Al₂Ga₂Sb₃As (#156) was studied in DFT-r2SCAN, where its heat of formation equals -0.30 eV/atom.